{"formula": "Sr2LaSi6", "sg": "P6/mmm", "xc": "r2SCAN", "volume-normalised absorption cross-section of a small spherical particle in water over 400–700 nm [μm²/μm³]": 24, "volume-normalised absorption cross-section of a small spherical particle in water over 700–1350 nm [μm²/μm³]": 5.1}
{"formula": "orthorhombic Nb12ZnAl3", "sg": "Pmmm, no. 47", "xc": "r2SCAN", "volume-normalised absorption cross-section of a small spherical particle in water over 400–700 nm [μm²/μm³]": 12, "volume-normalised absorption cross-section of a small spherical particle in water over 700–1350 nm [μm²/μm³]": 4.4}
{"formula": "cubic LaCuZn2", "sg": "F-43m, no. 216", "xc": "r2SCAN", "volume-normalised absorption cross-section of a small spherical particle in water over 400–700 nm [μm²/μm³]": 20, "volume-normalised absorption cross-section of a small spherical particle in water over 700–1350 nm [μm²/μm³]": 3.7}
{"formula": "rhombohedral BaMg2In4Al", "sg": "R-3m, no. 166", "xc": "r2SCAN", "volume-normalised absorption cross-section of a small spherical particle in water over 400–700 nm [μm²/μm³]": 9.8, "volume-normalised absorption cross-section of a small spherical particle in water over 700–1350 nm [μm²/μm³]": 2.3}
{"formula": "tetragonal URu2Si2", "sg": "I4/mmm, no. 139", "xc": "r2SCAN", "volume-normalised absorption cross-section of a small spherical particle in water over 400–700 nm [μm²/μm³]": 14, "volume-normalised absorption cross-section of a small spherical particle in water over 700–1350 nm [μm²/μm³]": 5.1}
{"formula": "orthorhombic SrNi2In3", "sg": "Cmcm, no. 63", "xc": "r2SCAN", "volume-normalised absorption cross-section of a small spherical particle in water over 400–700 nm [μm²/μm³]": 17, "volume-normalised absorption cross-section of a small spherical particle in water over 700–1350 nm [μm²/μm³]": 7.0}
{"formula": "rhombohedral Ti2AlC", "sg": "R-3m, no. 166", "xc": "r2SCAN", "volume-normalised absorption cross-section of a small spherical particle in water over 400–700 nm [μm²/μm³]": 13, "volume-normalised absorption cross-section of a small spherical particle in water over 700–1350 nm [μm²/μm³]": 5.3}
{"formula": "tetragonal KNb4O6", "sg": "P4/mmm, no. 123", "xc": "r2SCAN", "volume-normalised absorption cross-section of a small spherical particle in water over 400–700 nm [μm²/μm³]": 18, "volume-normalised absorption cross-section of a small spherical particle in water over 700–1350 nm [μm²/μm³]": 7.3}
{"formula": "orthorhombic CuSn", "sg": "Pnma, no. 62", "xc": "r2SCAN", "volume-normalised absorption cross-section of a small spherical particle in water over 400–700 nm [μm²/μm³]": 10, "volume-normalised absorption cross-section of a small spherical particle in water over 700–1350 nm [μm²/μm³]": 2.7}
{"formula": "orthorhombic BaCu2GaAl2", "sg": "Cmcm, no. 63", "xc": "r2SCAN", "volume-normalised absorption cross-section of a small spherical particle in water over 400–700 nm [μm²/μm³]": 12, "volume-normalised absorption cross-section of a small spherical particle in water over 700–1350 nm [μm²/μm³]": 3.5}
{"formula": "tetragonal YScZn", "sg": "I4mm, no. 107", "xc": "r2SCAN", "volume-normalised absorption cross-section of a small spherical particle in water over 400–700 nm [μm²/μm³]": 20, "volume-normalised absorption cross-section of a small spherical particle in water over 700–1350 nm [μm²/μm³]": 6.4}
{"formula": "monoclinic Sc2Ni6Si", "sg": "C2/m, no. 12", "xc": "r2SCAN", "volume-normalised absorption cross-section of a small spherical particle in water over 400–700 nm [μm²/μm³]": 16, "volume-normalised absorption cross-section of a small spherical particle in water over 700–1350 nm [μm²/μm³]": 4.2}
{"formula": "tetragonal Ca2ZrPt4Ge3", "sg": "P-4m2, no. 115", "xc": "r2SCAN", "volume-normalised absorption cross-section of a small spherical particle in water over 400–700 nm [μm²/μm³]": 17, "volume-normalised absorption cross-section of a small spherical particle in water over 700–1350 nm [μm²/μm³]": 8.0}
{"formula": "orthorhombic PdAu", "sg": "Pmma, no. 51", "xc": "r2SCAN", "volume-normalised absorption cross-section of a small spherical particle in water over 400–700 nm [μm²/μm³]": 19, "volume-normalised absorption cross-section of a small spherical particle in water over 700–1350 nm [μm²/μm³]": 5.2}
{"formula": "tetragonal AuSn5Se4", "sg": "I4/mmm, no. 139", "xc": "r2SCAN+rVV10", "volume-normalised absorption cross-section of a small spherical particle in water over 400–700 nm [μm²/μm³]": 11, "volume-normalised absorption cross-section of a small spherical particle in water over 700–1350 nm [μm²/μm³]": 3.6}
{"formula": "tetragonal Pt9GaAl2", "sg": "P4/mmm, no. 123", "xc": "r2SCAN", "volume-normalised absorption cross-section of a small spherical particle in water over 400–700 nm [μm²/μm³]": 8.9, "volume-normalised absorption cross-section of a small spherical particle in water over 700–1350 nm [μm²/μm³]": 3.4}
{"formula": "MgCuAl2", "sg": "Cmcm", "xc": "r2SCAN", "volume-normalised absorption cross-section of a small spherical particle in water over 400–700 nm [μm²/μm³]": 8.1, "volume-normalised absorption cross-section of a small spherical particle in water over 700–1350 nm [μm²/μm³]": 4.1}
{"formula": "NiRu3P4", "sg": "Pm", "xc": "r2SCAN", "volume-normalised absorption cross-section of a small spherical particle in water over 400–700 nm [μm²/μm³]": 10, "volume-normalised absorption cross-section of a small spherical particle in water over 700–1350 nm [μm²/μm³]": 4.2}
{"formula": "HfCo6P4", "sg": "P-6m2", "xc": "r2SCAN", "volume-normalised absorption cross-section of a small spherical particle in water over 400–700 nm [μm²/μm³]": 11, "volume-normalised absorption cross-section of a small spherical particle in water over 700–1350 nm [μm²/μm³]": 4.0}
{"formula": "LaCu2AlSi", "sg": "P4/nmm", "xc": "r2SCAN", "volume-normalised absorption cross-section of a small spherical particle in water over 400–700 nm [μm²/μm³]": 17, "volume-normalised absorption cross-section of a small spherical particle in water over 700–1350 nm [μm²/μm³]": 8.5}
{"formula": "monoclinic Ba3Ag4Al2", "sg": "C2/m, no. 12", "xc": "r2SCAN", "volume-normalised absorption cross-section of a small spherical particle in water over 400–700 nm [μm²/μm³]": 32, "volume-normalised absorption cross-section of a small spherical particle in water over 700–1350 nm [μm²/μm³]": 6.3}
{"formula": "orthorhombic TiV4Ga", "sg": "Cmmm, no. 65", "xc": "r2SCAN", "volume-normalised absorption cross-section of a small spherical particle in water over 400–700 nm [μm²/μm³]": 9.8, "volume-normalised absorption cross-section of a small spherical particle in water over 700–1350 nm [μm²/μm³]": 3.5}
{"formula": "orthorhombic Sr2IrSn6", "sg": "Amm2, no. 38", "xc": "r2SCAN", "volume-normalised absorption cross-section of a small spherical particle in water over 400–700 nm [μm²/μm³]": 21, "volume-normalised absorption cross-section of a small spherical particle in water over 700–1350 nm [μm²/μm³]": 5.8}
{"formula": "orthorhombic LaZn2AlSi", "sg": "Imm2, no. 44", "xc": "r2SCAN", "volume-normalised absorption cross-section of a small spherical particle in water over 400–700 nm [μm²/μm³]": 12, "volume-normalised absorption cross-section of a small spherical particle in water over 700–1350 nm [μm²/μm³]": 4.6}